First-principles data

- Ba2FePbO6 in Fm-3m, at 12 GPa: LAK (remark: not the ground state) magnetic moment 0.4 μB/atom
- full-Heusler MnCo<sub>2</sub>Ge, +2% biaxial strain in (111), no Poisson relaxation: HISS magnetic moment 2.0 μB/atom [experimental value: unstrained MnCo2Ge (Fm-3m): saturation moment per atom 1.27 μB (low temperature compared to Tc, SQUID magnetometry)]
- PbMoF6 in I4/m: LDA magnetic moment 0.2 μB/atom
- tetragonal C1 Co1 La2 Pt1 in No. 123, lattice fixed to that of La<sub>2</sub>CoAuC: r²SCAN+rVV10 magnetic moment 0.0 μB/atom